DFT results

| compound | space group | case | method | result | observed |
|---|---|---|---|---|---|
| Au | - | (111) facet, 9.4 Å thick | EAM (force field) | surface energy per unit area 0.53 J/m2 | Au (Fm-3m): mean surface energy = 1.39 J/m² (at the melting point) |
| CdZn2Te2Se | P3m1 | - | GGA-PBE | calculated density 5.394 g/cm^3; mean nearest-neighbour (NN) spacing 2.619 Å; a-axis lattice constant 4.364 Å; c lattice constant 10.78 Å; mean separation ⟨d⟩ between selenium and its 4 closest neighbors 2.581 Å; mean separation ⟨d⟩ between tellurium and its 4 closest neighbors 2.737 Å | - |
| ZnAl2P2I2 | Fmm2 | 2D form, 2 monolayers | HSE | calculated smallest direct gap 2.144 eV | - |
| zinc blende Si0.5Sn0.5 | - | - | GFN1-xTB (tight binding) | isotropic aggregate V_P 4.641 km s⁻¹; S-wave velocity of the polycrystalline material 2.320 km s⁻¹; elastic-constant Debye temperature T_D 256.9 K | - |